Crystal & Space group & Theory & Result \\
\hline
Ga4GeSb2Te & I-42m & the study of doping limits (r2SCAN, against HSE06's band edges) & n-type doping limit below the conduction-band bottom 0.46 eV; p-type doping limit above the valence-band top -0.05 eV \\
CuIn3P2Te2 & P-4m2 & the study of doping limits (r2SCAN, against HSE06's band edges) & n-type doping limit below the conduction-band bottom -0.051 eV; p-type doping limit above the valence-band top 0.09 eV \\
tetragonal AsCu3S4 & - & the study of doping limits (r2SCAN, against HSE06's band edges) & n-type doping limit below the conduction-band bottom 0.14 eV; p-type doping limit above the valence-band top -1.17 eV; lower doping limit -1.17 eV \\
kesterite Ag2Se4SiZn & - & the study of doping limits (r2SCAN, against HSE06's band edges) & n-type doping limit below the conduction-band bottom 0.729 eV; p-type doping limit above the valence-band top 0.24 eV \\
Bi2SrTe4 & R-3m & the study of doping limits (r2SCAN+rVV10, against HSE06's band edges) & n-type doping limit below the conduction-band bottom 0.45 eV; p-type doping limit above the valence-band top 0.59 eV \\
O4SnZr & Cmmm & the study of doping limits (r2SCAN, against HSE06's band edges) & n-type doping limit below the conduction-band bottom -0.54 eV; p-type doping limit above the valence-band top 0.88 eV \\
beta-GaS & - & the study of doping limits (r2SCAN+rVV10, against HSE06's band edges) & n-type doping limit below the conduction-band bottom -0.31 eV; p-type doping limit above the valence-band top -0.45 eV \\
Ge2N3Na & Cmc2_1 & the study of doping limits (r2SCAN, against HSE06's band edges) & n-type doping limit below the conduction-band bottom -0.29 eV; p-type doping limit above the valence-band top 0.92 eV; lower doping limit -0.29 eV \\
Sr5Mo2N7 & P-1 & the study of doping limits (r2SCAN, against HSE06's band edges) & n-type doping limit below the conduction-band bottom -0.04 eV; p-type doping limit above the valence-band top -0.39 eV; higher doping limit -0.04 eV \\
Ba2N8Si5 & Pmn2_1 & the study of doping limits (r2SCAN, against HSE06's band edges) & n-type doping limit below the conduction-band bottom 0.71 eV; p-type doping limit above the valence-band top 0.09 eV \\
Ba2GaGeP & P2_1/m & the study of doping limits (r2SCAN, against HSE06's band edges) & n-type doping limit below the conduction-band bottom -0.56 eV; p-type doping limit above the valence-band top -0.12 eV \\
TbTeI & Pmmn & the study of doping limits (r2SCAN+rVV10, against HSE06's band edges) & n-type doping limit below the conduction-band bottom -0.51 eV; p-type doping limit above the valence-band top 0.39 eV \\
BiCuO2 & P2_1/m & the study of doping limits (r2SCAN, against HSE06's band edges) & n-type doping limit below the conduction-band bottom 0.09 eV; p-type doping limit above the valence-band top -0.01 eV \\
HoTe4Tl & P4/nbm & the study of doping limits (r2SCAN+rVV10, against HSE06's band edges) & n-type doping limit below the conduction-band bottom 0.39 eV \\
AsInTe3 & P2_1/m & the study of doping limits (r2SCAN+rVV10, against HSE06's band edges) & n-type doping limit below the conduction-band bottom -0.572 eV; p-type doping limit above the valence-band top 0.21 eV \\
O5SiSn3 & P2_1 & the study of doping limits (r2SCAN, against HSE06's band edges) & n-type doping limit below the conduction-band bottom 1.05 eV; p-type doping limit above the valence-band top 0.55 eV \\
Cu2SiTe4Zn & I-42m & the study of doping limits (r2SCAN, against HSE06's band edges) & n-type doping limit below the conduction-band bottom 0.666 eV; p-type doping limit above the valence-band top -0.11 eV \\
Li4S4Ti & I-42m & the study of doping limits (r2SCAN+rVV10, against HSE06's band edges) & n-type doping limit below the conduction-band bottom 0.43 eV; p-type doping limit above the valence-band top 1.39 eV \\
CMgN2 & R-3m & the study of doping limits (r2SCAN+rVV10, against HSE06's band edges) & n-type doping limit below the conduction-band bottom 0.74 eV; p-type doping limit above the valence-band top 0.99 eV; higher doping limit 0.99 eV \\
ordered GeSe0.5S0.5 & Pmc2_1 & the study of doping limits (r2SCAN+rVV10, against HSE06's band edges) & n-type doping limit below the conduction-band bottom 0.59 eV \\
I12PSc7 & R-3 & the study of doping limits (r2SCAN+rVV10, against HSE06's band edges) & n-type doping limit below the conduction-band bottom 0.122 eV; p-type doping limit above the valence-band top -0.49 eV \\
CuMgO4V & Cmcm & the study of doping limits (r2SCAN, against HSE06's band edges) & n-type doping limit below the conduction-band bottom 1.436 eV; p-type doping limit above the valence-band top 0.16 eV \\
ordered Mg0.25Zn0.75Se & P-43m & the study of doping limits (r2SCAN+rVV10, against HSE06's band edges) & n-type doping limit below the conduction-band bottom -0.05 eV; p-type doping limit above the valence-band top -0.17 eV; lower doping limit -0.17 eV \\
pyrochlore O7Sc2Si2 & - & the study of doping limits (r2SCAN, against HSE06's band edges) & n-type doping limit below the conduction-band bottom 1.05 eV; p-type doping limit above the valence-band top 1.21 eV; lower doping limit 1.05 eV \\
CdHg2S2Se & Cmc2_1 & the study of doping limits (r2SCAN+rVV10, against HSE06's band edges) & n-type doping limit below the conduction-band bottom -0.66 eV; p-type doping limit above the valence-band top 0.09 eV \\
AlSe & P6_3/mmc & the study of doping limits (r2SCAN+rVV10, against HSE06's band edges) & n-type doping limit below the conduction-band bottom -0.91 eV; p-type doping limit above the valence-band top -0.27 eV \\
ZrSiO4 & I41/amd & the study of doping limits (r2SCAN, against HSE06's band edges) & n-type doping limit below the conduction-band bottom 0.28 eV; p-type doping limit above the valence-band top 0.92 eV; lower doping limit 0.28 eV \\
RbS4Y & P4/nbm & the study of doping limits (r2SCAN+rVV10, against HSE06's band edges) & n-type doping limit below the conduction-band bottom 1.31 eV; p-type doping limit above the valence-band top -1.40 eV; lower doping limit -1.40 eV \\
AlIn2N3 & Cmc2_1 & the study of doping limits (r2SCAN+rVV10, against HSE06's band edges) & n-type doping limit below the conduction-band bottom -1.80 eV; p-type doping limit above the valence-band top 0.24 eV \\
AgCuInGaTe4 & I-4 & the study of doping limits (r2SCAN, against HSE06's band edges) & n-type doping limit below the conduction-band bottom 0.30 eV; p-type doping limit above the valence-band top -0.24 eV; lower doping limit -0.24 eV \\
GeO6Ta2 & Pnma & the study of doping limits (r2SCAN, against HSE06's band edges) & n-type doping limit below the conduction-band bottom 1.44 eV \\
As3In5Se3 & Pmm2 & the study of doping limits (r2SCAN+rVV10, against HSE06's band edges) & n-type doping limit below the conduction-band bottom -0.43 eV; p-type doping limit above the valence-band top 0.46 eV; lower doping limit -0.43 eV \\